additional molybdenum atom in the amorphous Al2SiO5 matrix, charge state 0, ground-state site in each structural model, averaged over models / DFT-r2SCAN (remark: this method missed its lab check; a learned potential made the glass) / distance from Mo to its nearest atom 2.00 Å
clean a-InGaZnO4, band of the antisymmetric C-H stretch of CH3 bonded to Al (4 modes per cell) at the reacting site before the step AlMe2* → AlMe* + Me* (earlier: AlMe3 monomer dissociates at its bond to Me), 1.2 nm² per periodic cell / rev-vdW-DF2 (remark: one small patch, and a learned potential made the glass) / mean length of the stretching bonds 1.106 Å
polar orthorhombic (Pca21) Hf0.5Zr0.5O2 with C on 1.56% of the anion sites and compensating vacancies on 1.56% of the O sites, stress-free, one quasi-random Hf16Zr16CO62 cell, uniform polarization reversal with the polar and spacer layers swapping roles / DFT (LDA) (remark: not checked against measurements) / energy of the reversed state relative to the start, with the dopants left in place 19.1 meV per formula unit / spontaneous polarization (half the charge switched along c) 51.4 μC/cm²
amorphous SiO2 with 4.1 Si-CH3 per nm², C atom (in a molecule with no bond to the surface; bonded to O and 2 C; one of 2 alike) of intact adsorbed hexafluoroacetylacetone (enol), coverage 0.69 per nm² / r2SCAN ΔSCF on r2SCAN+rVV10 geometries (remark: not checked against measurements; one small patch, and a learned potential made the glass; at best metastable, as a reacted form is lower) / core-level C 1s binding-energy shift (relative to C bonded to O and 2 C in gaseous Hhfac, a mean over 2 such atoms) -1.31 eV / initial-state part of the C 1s shift (relative to C bonded to O and 2 C in gaseous Hhfac, a mean over 2 such atoms) -0.48 eV / final-state (screening) part of the C 1s shift (relative to C bonded to O and 2 C in gaseous Hhfac, a mean over 2 such atoms) -0.83 eV
titanium mononitride (TiN) [No. 225], free-standing 1.26 nm diameter [111] nanowire, modeled as a periodic Ti48N48 cell of 96 atoms / RPBE on rescaled r2SCAN geometries (remark: this method missed its lab check on elements' work functions) / work function 3.13 eV
indium gallium oxide (amorphous, 1 In per 2 Ga), O atom (bonded to 2 In and 1 Ga; 3.37 Å from the defect) at an O vacancy holding one H (charge -1; as H on metal; the missing O was bonded to 2 In and 2 Ga; nearest metals In at 1.8 Å, Ga at 2.0 Å, In at 2.1 Å, Ga at 2.5 Å and Ga at 3.7 Å) / HSE06 on r2SCAN geometries (remark: such values missed their lab check; a learned potential made the glass; metals trap two of the electrons, and in HSE06 such forms are almost never as stable as charge +1) / quadrupole coupling C_Q of ¹⁷O 4.58 MHz
m-zirconium oxide, carbon in an interstitial position, net spin moment: 1 μB for charge +1, 0 μB for charge 0 / DD-r2SCAN (remark: one charge is never the lowest (negative U); the host also self-traps holes; from an extrapolated curve; such barriers missed their lab check, and real ones can be far lower) / classical capture barrier from the configuration-coordinate curves (hole capture at charge 0) 1.99 eV
Ru(CH3NC(CH3)NCH2)(Me-amd)(CO)2 adsorbed on Ru(0001) precovered with 12.6 Si per nm², 1.59 nm² cell, Me-amd: N,N'-dimethylacetamidinate / r2SCAN+rVV10//rev-vdW-DF2 (remark: the same calculation in rev-vdW-DF2 missed its lab check on clean surfaces; the surface itself rearranges; the layer rearranges into a higher form than its reference, and a lower one may exist; an adsorbed state may be short-lived; the layer has a lower arrangement that the search missed; the search may have missed a lower arrangement of the layer; the clean surface was searched harder than the layer; it binds differently on the clean surface) / change in adsorption energy from the clean surface (positive if weaker) 1.79 eV
clean Pd(111), ordered monolayer of the amine C8H19N (R-NH2 → RNH2*, R = octyl), 1-molecule cell, 3.81 molecules/nm² / rev-vdW-DF2 (remark: r2SCAN+rVV10's magnetism here may be an artefact) / number of gauche bonds in the tails 0 per cell / mean number of bonds to the surface 1 per molecule / bond length from the molecule's N to the surface's Pd 2.16 Å
ZnO(0001) (wurtzite), hydroxylated with 5.6 bridging OH/nm², etch step *Zn + *OH + HF(g) + HF(g) → *Zn-F + HF(g) + H2O(g) (HF turning OH into H2O, with a second HF as the proton's relay), A_cell = 1.08 nm² / r2SCAN+rVV10 (remark: the polar slab has an unscreened field; the saddle covers only a later part of the step) / change in the cell's outward dipole (at the transition state, from the surface before the step) -0.53 e Å
Al1 N1 Ti2 [No. 194], potassium diffusion by exchange with a vacancy, on the Al sublattice, in a pair with one Al vacancy / DFT-r2SCAN (remark: this method missed its lab check; diffusion in real samples may be far faster) / activation energy of diffusion with equilibrium vacancies (against bulk Al) 3.63 eV
nonpolar Pbcn phase of HfO2 with 12.5% cation-site Gd and 6.25% anion-site F substitution, 0 GPa, Hf28Gd4O60F4 quasirandom supercell, single configuration / r2SCAN+rVV10 / mean Bader charge of Gd 2.25 e / mean Bader charge of Hf 2.73 e / mean Bader charge of O -1.37 e / mean Bader charge of F -0.82 e
amorphous InGaZnO_x (In/Ga/Zn molar ratio 4/1/1), In atom (with a share of the trapped electrons; neighbours O at 2.10, 2.12, 2.21 and 2.25 Å; H at 2.35 Å; nearest metal In at 2.99 Å; 1.93 Å from the defect) at an O vacancy with one H 2.5 Å away (charge -1; as H on metal; the missing O was bonded to 4 In; the metals nearest to the vacant site are In at 1.9 Å, In at 2.0 Å, In at 2.0 Å, In at 2.4 Å and In at 3.7 Å) / DFT-r2SCAN (remark: a learned potential made the glass; the structure isn't a minimum in HSE06; it may ionize in a larger cell; metals trap two of the electrons, and in HSE06 such forms are almost never as stable as charge +1; includes a lasting rearrangement of the glass) / gain of s electrons in the atom's sphere (relative to the same atom without the defect) 0.05
layered hexagonal (held flat) Al0.67Sc0.33N with Zn on 8.33% of the cation sites and Hf on 8.33% of the cation sites, stress-free, one quasi-random Al24Sc16Hf4Zn4N48 cell / DFT-PBEsol (remark: not checked against measurements) / energy relative to the wurtzite phase 19.0 meV per formula unit
clean TiC(100) surface, ordered monolayer of the thiol C10H5F17S (R-SH → RS* + ½ H2, R = 1H,1H,2H,2H-perfluorodecyl), 1-molecule cell, 2.68 molecules/nm² / BEEF-vdW on rev-vdW-DF2 geometries (remark: not checked against measurements) / reaction energy per molecule (from the uncoated surface and the gas, negative if favourable) -1.45 eV / work function of the uncoated surface 4.64 eV
fluorinated m-HfO2(-111) with 18.3 F/nm², ligand transfer F* + SiBr4 → Br* + SiFBr3, which hands Br to a top Hf atom (originally bonded to 5 F and 3 O), 1.31 nm² slab cell / r2SCAN+rVV10 (remark: the product has a lower form; the starting site has a lower form; the surface is metastable, as it has a lower form) / zero-point correction to the reaction energy (from the separated reactants to the separated products) 0.01 eV
half a monolayer of O in threefold-hollow sites on Mo(110), 2×1, band of the antisymmetric N-H stretch of NH2 bonded to Mo and N (one mode per cell) at the reacting site after the step N2H4 → NHNH2* + H* (N2H4 dissociates at a bond to H), 1.1 nm² per periodic cell / r2SCAN+rVV10 (remark: the product may have lower forms) / mean length of the stretching bonds 1.022 Å / Cartesian force constant between the bond's two atoms (along the bond) 38.2 eV/Å²
bare 4H-SiC(11-20), C atom (in C2H5S; bonded to 3 H and C) of reacted EtSH (split into C2H5S (on Si) and H (on C)), coverage 0.93 per nm² / r2SCAN+rVV10 (remark: other products may be lower) / bond length C-H 1.09 Å / bond length C-C 1.52 Å / height above the adsorbate-free surface's top heavy atom 3.3 Å
amorphous HfO2 on monolayer WSe2, Se atom (bonded to 3 W at 2.52 to 2.53 Å; 3.0 Å from the defect's centre; 1.5 Å into the monolayer WSe2 from the interface) at an O dangling bond (backed by one Hf) (charge -1; 1.0 Å into the amorphous HfO2 from the interface) in a stack / HSE06 ΔSCF on HSE06+D3(BJ) geometries (remark: atoms' shifts narrowly missed their lab check; one small model of the interface) / core-level Se 3d binding-energy shift (relative to the mean line inside the monolayer WSe2 without the defect) -0.32 eV
reaction Pt(CH2CHCH2)2* → Pt(CH2CHCH2)(CH2CHCH)* + H* on Si-terminated PtSi(011) (axes b < a < c) precovered with 3.8 CH2CHCH2 per nm², slab cell with a surface area of 1.58 nm² / RPBE//rev-vdW-DF2 (remark: the layer rearranges into a higher form than its reference, and a lower one may exist) / activation barrier from the adsorbed reactant 1.83 eV / energy of the transition state less that on the clean surface, both relative to the gas 2.74 eV
gaseous InH3(NMe3), name: trihydrido(trimethylamine)indium / binary-encounter-Bethe (BEB) theory on G0W0 levels//ωB97X-D3(BJ) (remark: not checked against measurements) / electron energy at the peak of the ionization cross section 74 eV
C-type yttrium(III) oxide, defect pair of an aluminum atom occupying an yttrium lattice site and a nitrogen atom occupying an oxygen lattice site, ground-state configuration in each charge state / DFT-HSE06 (remark: not checked against measurements) / lowest principal value of the elastic dipole (positive if it expands the crystal) (charge -1, Fermi level at the valence band top) -11.0 eV / middle principal value of the elastic dipole (positive if it expands the crystal) (charge -1, Fermi level at the valence band top) -9.6 eV / highest principal value of the elastic dipole (positive if it expands the crystal) (charge -1, Fermi level at the valence band top) -6.3 eV
gas-phase dissociation VCp(OH) → VCp + OH / CCSD(T)//ωB97X-D3(BJ) (remark: not checked against measurements) / bond dissociation energy at 0 K 5.54 eV
aqueous-phase reaction of NH2O⁻ with SiH(OH)2-SiH3 (Si cluster model) that breaks the Si-Si bond, 1 M etchant, 3 more waters treated explicitly, associative channel / ωB97M-V/C-PCM//B3LYP-D4 (remark: this method missed its lab check) / Gibbs energy of the product complex relative to the separated reactants (25 °C) -126.3 kJ/mol